CdZnTe2 [R3m] / LDA / cell volume per atom: 30.0 Å³/atom